Task: estimate the LAK on r²SCAN geometries result for an O atom (bonded to 1 In, 1 Ga and 2 Zn; 3.76 Å from the defect) at interstitial H (charge +1; as a hydroxyl; nearest metals Ga at 2.5 Å, Ga at 2.6 Å, Zn at 2.6 Å, In at 2.7 Å and Ga at 2.9 Å) in low-density amorphous InGaZnO₄ (5.24 g/cm³) (remark: such values missed their lab check; a learned potential made the glass).
Answer: ¹⁷O quadrupole coupling C_Q (eQV_zz/h) 1.84 MHz

Q: What does LAK on r²SCAN geometries give for an O atom (bonded to 2 In and 2 Zn; 3.53 Å from the defect) at an O vacancy (charge 0; the missing O was bonded to 1 In and 3 Zn; nearest metals In at 1.5 Å, Zn at 1.7 Å, Zn at 2.4 Å, Zn at 2.4 Å and In at 3.4 Å) in a-In-Zn-O (cation ratio In:Zn = 1:1) (remark: such values missed their lab check; a learned potential made the glass)?
A: The ¹⁷O quadrupole coupling C_Q (eQV_zz/h) is 2.26 MHz.

Q: What does LAK on r²SCAN geometries give for an O atom (bonded to 2 In and 1 Zn; 3.97 Å from the defect) at interstitial H (charge -1; as H on metal; nearest metals In at 1.8 Å, Zn at 2.1 Å, In at 2.6 Å, Zn at 2.8 Å and In at 3.0 Å) in amorphous In-Ga-Zn-O (In:Ga:Zn = 4:1:1) (remark: such values missed their lab check; a learned potential made the glass; usually not the lowest form at this charge)?
A: The ¹⁷O quadrupole coupling C_Q (eQV_zz/h) is 5.00 MHz.

Q: What does LAK on r²SCAN geometries give for an O atom (bonded to 1 Ga and 2 Zn; 3.67 Å from the defect) at interstitial H (charge +1; as a hydroxyl; nearest metals Zn at 2.2 Å, Ga at 2.4 Å, In at 2.5 Å, In at 2.8 Å and In at 2.9 Å) in amorphous In-Ga-Zn-O (In:Ga:Zn = 5:1:3) (remark: such values missed their lab check; a learned potential made the glass)?
A: The ¹⁷O quadrupole coupling C_Q (eQV_zz/h) is 4.98 MHz.

Task: estimate the HSE06 on r²SCAN geometries result for an O atom (bonded to 1 In, 1 Ga and 1 Zn at 1.82 to 2.09 Å) in amorphous In-Ga-Zn-O (In:Ga:Zn = 1:2:1) (defect-free quenched configuration #3) (remark: such values missed their lab check; a learned potential made the glass).
Answer: ¹⁷O quadrupole coupling C_Q (eQV_zz/h) 6.12 MHz

Q: What does LAK on r²SCAN geometries give for an O atom (bonded to 4 In; 3.79 Å from the defect) at interstitial H (charge +1; as a hydroxyl; nearest metals Ga at 2.5 Å, Ga at 2.7 Å, In at 2.7 Å, In at 2.7 Å and Ga at 2.8 Å) in a-In-Ga-O (cation ratio In:Ga = 1:1) (remark: such values missed their lab check; a learned potential made the glass; the sign means little, as η is near 1)?
A: The ¹⁷O quadrupole coupling C_Q (eQV_zz/h) is 2.29 MHz.

Task: estimate the r2SCAN meta-GGA result for an O atom (bonded to 3 In and 1 Zn; 2.98 Å from the defect) at an O vacancy holding one H (charge +1; as H on metal; the missing O was bonded to 4 Zn; nearest metals Zn at 2.0 Å, Zn at 2.0 Å, Zn at 2.0 Å, Zn at 3.0 Å and Zn at 3.4 Å) in amorphous In-Ga-Zn-O (In:Ga:Zn = 1:1:4) (remark: such values missed their lab check; a learned potential made the glass).
Answer: ¹⁷O quadrupole coupling C_Q (eQV_zz/h) 2.69 MHz and ηQ 0.54

Q: What does HSE06 on r²SCAN geometries give for an O atom (neighbours Ga at 1.88 Å (which has 5 O), Zn at 2.01 Å (4 O), Zn at 2.02 Å (4 O), Ga at 2.07 Å (4 O); 2.43 Å from the defect) at interstitial H (charge -1; as H on metal; nearest metals Ga at 1.5 Å, Zn at 2.6 Å, Ga at 3.0 Å, Ga at 3.0 Å and Ga at 3.1 Å) in amorphous In-Ga-Zn-O (In:Ga:Zn = 1:3:2) (remark: such values missed their lab check; a learned potential made the glass; usually not the lowest form at this charge)?
A: The ¹⁷O quadrupole coupling C_Q (eQV_zz/h) is -2.49 MHz and the ηQ is 0.43.

Task: estimate the r2SCAN meta-GGA result for an O atom (bonded to 3 In and 1 Zn at 2.04 to 2.40 Å) in amorphous In-Ga-Zn oxide (In:Ga:Zn = 2:1:2) (defect-free, quenched sample 4) (remark: such values missed their lab check; a learned potential made the glass; the sign means little, as η is near 1).
Answer: ¹⁷O quadrupole coupling C_Q (eQV_zz/h) -3.32 MHz and ηQ 0.91

Q: What does LAK on r²SCAN geometries give for an O atom (bonded to 1 Ga and 2 Zn; 3.81 Å from the defect) at an O vacancy (charge 0; the missing O was bonded to 1 In, 1 Ga and 2 Zn; nearest metals Ga at 1.7 Å, Zn at 1.7 Å, Zn at 1.9 Å, In at 2.8 Å and Ga at 3.5 Å) in amorphous In-Ga-Zn-O (In:Ga:Zn = 1:3:6) (remark: such values missed their lab check; a learned potential made the glass)?
A: The ¹⁷O quadrupole coupling C_Q (eQV_zz/h) is 5.15 MHz.

Task: estimate the LAK on r²SCAN geometries result for an O atom (bonded to 1 In and 2 Zn; 1.75 Å from the defect) at interstitial H (charge +1; as a hydroxyl; nearest metals Zn at 2.5 Å, In at 2.6 Å, Zn at 2.6 Å, Zn at 2.6 Å and Zn at 2.6 Å) in a-In-Zn-O (cation ratio In:Zn = 1:3) (remark: such values missed their lab check; a learned potential made the glass).
Answer: ¹⁷O quadrupole coupling C_Q (eQV_zz/h) 2.80 MHz

Task: estimate the LAK on r²SCAN geometries result for an O atom (bonded to 2 In and 2 Zn; to 1 In and 3 Zn without the defect; 2.29 Å from the defect) at an O vacancy holding one H (charge -1; as H on metal; the missing O was bonded to 1 In and 3 Zn; nearest metals Zn at 1.6 Å, Zn at 1.8 Å, In at 2.0 Å, Zn at 2.2 Å and Zn at 3.1 Å) in amorphous In-Ga-Zn-O (In:Ga:Zn = 5:1:6) (remark: such values missed their lab check; a learned potential made the glass; it may ionize in a larger cell; metals trap two of the electrons, and in HSE06 such forms are almost never as stable as charge +1).
Answer: ¹⁷O quadrupole coupling C_Q (eQV_zz/h) 2.99 MHz

Task: estimate the LAK on r²SCAN geometries result for an O atom (bonded to 1 Ga and 3 Zn; 2.84 Å from the defect) at an O vacancy (charge 0; the missing O was bonded to 2 In, 1 Ga and 1 Zn; nearest metals Ga at 1.5 Å, In at 1.9 Å, Zn at 2.0 Å, In at 2.6 Å and Ga at 3.0 Å) in amorphous In-Ga-Zn-O (In:Ga:Zn = 3:1:2) (remark: such values missed their lab check; a learned potential made the glass).
Answer: ¹⁷O quadrupole coupling C_Q (eQV_zz/h) -3.09 MHz

Task: estimate the HSE06 on r²SCAN geometries result for an O atom (bonded to 4 In; 3.42 Å from the defect) at interstitial H (charge +1; as a hydroxyl; nearest metals In at 2.5 Å, In at 2.7 Å, Ga at 2.7 Å, In at 2.8 Å and In at 2.9 Å) in amorphous In-Ga-Zn-O (In:Ga:Zn = 10:1:1) (remark: such values missed their lab check; a learned potential made the glass; includes a lasting rearrangement of the glass).
Answer: ¹⁷O quadrupole coupling C_Q (eQV_zz/h) 1.59 MHz

Task: estimate the LAK on r²SCAN geometries result for an O atom (bonded to 1 In and 2 Ga; 3.71 Å from the defect) at interstitial H (charge -1; as a hydroxyl; nearest metals Zn at 2.3 Å, Ga at 2.5 Å, Zn at 2.6 Å, In at 2.8 Å and Zn at 2.9 Å) in amorphous In-Ga-Zn-O (In:Ga:Zn = 4:2:3) (remark: such values missed their lab check; a learned potential made the glass; it may ionize in a larger cell; metals trap two of the electrons, and in HSE06 such forms are almost never as stable as charge +1; includes a lasting rearrangement of the glass).
Answer: ¹⁷O quadrupole coupling C_Q (eQV_zz/h) 4.30 MHz

Task: estimate the HSE06 on r²SCAN geometries result for an O atom (bonded to 2 In and 1 Ga; 2.78 Å from the defect) at interstitial H (charge -1; as a hydroxyl; nearest metals Zn at 2.3 Å, Zn at 2.4 Å, In at 2.5 Å, Ga at 2.6 Å and Ga at 2.8 Å) in amorphous In-Ga-Zn-O (In:Ga:Zn = 1:1:2) (remark: such values missed their lab check; a learned potential made the glass; it may ionize in a larger cell; metals trap two of the electrons, and in HSE06 such forms are almost never as stable as charge +1).
Answer: ¹⁷O quadrupole coupling C_Q (eQV_zz/h) 5.05 MHz

Q: What does r2SCAN meta-GGA give for an O atom (bonded to 2 In and 2 Ga at 1.94 to 2.21 Å) in a-In-Ga-O (cation ratio In:Ga = 1:2) (defect-free quenched configuration #1) (remark: such values missed their lab check; a learned potential made the glass)?
A: The ¹⁷O quadrupole coupling C_Q (eQV_zz/h) is 1.82 MHz and the ηQ is 0.19.

Q: What does HSE06 on r²SCAN geometries give for an O atom (bonded to 2 In and 1 Ga; 2.24 Å from the defect) at an O vacancy holding two H (charge 0; as two H on metals; the missing O was bonded to 2 In, 1 Ga and 1 Zn; nearest metals In at 1.8 Å, Ga at 2.1 Å, Zn at 2.4 Å, In at 2.4 Å and In at 3.4 Å) in amorphous In-Ga-Zn-O (In:Ga:Zn = 2:3:1) (remark: such values missed their lab check; a learned potential made the glass)?
A: The ¹⁷O quadrupole coupling C_Q (eQV_zz/h) is 5.27 MHz.

Q: What does r2SCAN meta-GGA give for an O atom (bonded to 3 Ga; to 4 Ga without the defect; 3.15 Å from the defect) at an O vacancy holding two H (charge 0; as two H on metals; the missing O was bonded to 1 In and 3 Ga; nearest metals Ga at 2.1 Å, Ga at 2.1 Å, In at 2.3 Å, Ga at 2.8 Å and In at 3.5 Å) in a-In-Ga-O (cation ratio In:Ga = 1:5) (remark: such values missed their lab check; a learned potential made the glass)?
A: The ¹⁷O quadrupole coupling C_Q (eQV_zz/h) is 4.57 MHz and the ηQ is 0.86.

Q: What does r2SCAN meta-GGA give for an O atom (bonded to 2 In and 1 Ga; 3.59 Å from the defect) at interstitial H (charge +1; as a hydroxyl; nearest metals Ga at 2.4 Å, Zn at 2.6 Å, In at 2.7 Å, Ga at 2.8 Å and In at 2.9 Å) in amorphous In-Ga-Zn-O (In:Ga:Zn = 2:2:1) (remark: such values missed their lab check; a learned potential made the glass)?
A: The ¹⁷O quadrupole coupling C_Q (eQV_zz/h) is 4.97 MHz and the ηQ is 0.74.

Q: What does HSE06 on r²SCAN geometries give for an O atom (bonded to 1 In, 1 Ga and 2 Zn; 2.80 Å from the defect) at an O vacancy holding one H (charge -1; as H on metal; the missing O was bonded to 2 In and 1 Ga; nearest metals In at 1.9 Å, Ga at 2.1 Å, In at 2.3 Å, Zn at 2.7 Å and Zn at 3.2 Å) in amorphous In-Ga-Zn-O (In:Ga:Zn = 2:1:1) (remark: such values missed their lab check; a learned potential made the glass; it may ionize in a larger cell; metals trap two of the electrons, and in HSE06 such forms are almost never as stable as charge +1; the sign means little, as η is near 1)?
A: The ¹⁷O quadrupole coupling C_Q (eQV_zz/h) is -1.12 MHz.

Task: estimate the LAK on r²SCAN geometries result for an O atom (bonded to 4 In; 3.98 Å from the defect) at an O vacancy holding one H (charge -1; as H on metal; the missing O was bonded to 3 In and 1 Ga; nearest metals Ga at 1.3 Å, In at 1.7 Å, In at 2.6 Å, In at 2.6 Å and In at 3.7 Å) in a-In-Ga-O (cation ratio In:Ga = 3:1) (remark: such values missed their lab check; a learned potential made the glass; metals trap two of the electrons, and in HSE06 such forms are almost never as stable as charge +1).
Answer: ¹⁷O quadrupole coupling C_Q (eQV_zz/h) 1.53 MHz

Q: What does r2SCAN meta-GGA give for an O atom (bonded to 3 In and 1 Zn; 2.97 Å from the defect) at interstitial H (charge +1; as a hydroxyl; nearest metals Zn at 2.5 Å, In at 2.5 Å, In at 2.7 Å, In at 2.7 Å and In at 2.8 Å) in a-In-Zn-O (cation ratio In:Zn = 1:2) (remark: such values missed their lab check; a learned potential made the glass)?
A: The ¹⁷O quadrupole coupling C_Q (eQV_zz/h) is 2.58 MHz and the ηQ is 0.47.

Task: estimate the r2SCAN meta-GGA result for an O atom (bonded to 1 Ga and 3 Zn at 1.84 to 2.04 Å) in a-Ga-Zn-O (cation ratio Ga:Zn = 1:2) (defect-free quenched configuration #1) (remark: such values missed their lab check; a learned potential made the glass; the sign means little, as η is near 1).
Answer: ¹⁷O quadrupole coupling C_Q (eQV_zz/h) 2.00 MHz and ηQ 0.99

Task: estimate the LAK on r²SCAN geometries result for an O atom (bonded to 2 Ga and 1 Zn; 2.92 Å from the defect) at an O vacancy holding two H (charge 0; as two H on metals; the missing O was bonded to 3 Ga; nearest metals Ga at 1.9 Å, Ga at 2.0 Å, Ga at 2.4 Å, Ga at 3.3 Å and Ga at 3.4 Å) in a-Ga-Zn-O (cation ratio Ga:Zn = 2:1) (remark: such values missed their lab check; a learned potential made the glass).
Answer: ¹⁷O quadrupole coupling C_Q (eQV_zz/h) 5.19 MHz

Q: What does HSE06 on r²SCAN geometries give for an O atom (bonded to 3 Ga; 3.33 Å from the defect) at an O vacancy holding one H (charge -1; as H on metal; the missing O was bonded to 3 Ga; nearest metals Ga at 1.8 Å, Ga at 1.9 Å, Ga at 2.4 Å, Ga at 3.3 Å and Ga at 3.6 Å) in amorphous Ga2O3 (remark: such values missed their lab check; a learned potential made the glass; metals trap two of the electrons, and in HSE06 such forms are almost never as stable as charge +1)?
A: The ¹⁷O quadrupole coupling C_Q (eQV_zz/h) is 6.28 MHz.

Q: What does r2SCAN meta-GGA give for an O atom (bonded to 3 In; 2.47 Å from the defect) at interstitial H (charge -1; as H on metal; nearest metals In at 2.0 Å, In at 2.0 Å, In at 2.6 Å, In at 2.8 Å and In at 3.4 Å) in a-In₂O₃ (remark: such values missed their lab check; a learned potential made the glass; usually not the lowest form at this charge)?
A: The ¹⁷O quadrupole coupling C_Q (eQV_zz/h) is 3.64 MHz and the ηQ is 0.88.

Q: What does LAK on r²SCAN geometries give for an O atom (bonded to 2 In, 1 Ga and 1 Zn; 3.51 Å from the defect) at an O vacancy holding one H (charge -1; as H on metal; the missing O was bonded to 3 In; nearest metals In at 1.8 Å, In at 2.0 Å, In at 2.5 Å, Zn at 2.6 Å and In at 3.6 Å) in amorphous In-Ga-Zn-O (In:Ga:Zn = 3:1:1) (remark: such values missed their lab check; a learned potential made the glass; metals trap two of the electrons, and in HSE06 such forms are almost never as stable as charge +1)?
A: The ¹⁷O quadrupole coupling C_Q (eQV_zz/h) is 2.57 MHz.